epsilon-Pu (Im-3m) was studied in vdW-DF-cx (remark: not the ground state; doubtful: it includes the strain energy of another functional's geometry), where its energy relative to the P21/m structure equals 835.9 meV/atom.

Within LDA, AlSBr (P3m1) (remark: doubtful: it includes the strain energy of another functional's geometry) is found to have an energy relative to the P21/m structure of -4.03 meV/atom.

KHCl2 (R-3m) was studied in PET-OMAD-S (machine-learned potential) (remark: doubtful: it includes the strain energy of another functional's geometry), where its energy relative to the P21/m structure equals -26.56 meV/atom.

Within PET-OMat-S (machine-learned potential), AgCoLa<sub>2</sub> (No. 10) is found to have an energy relative to the P21/m structure of 50.91 meV/atom.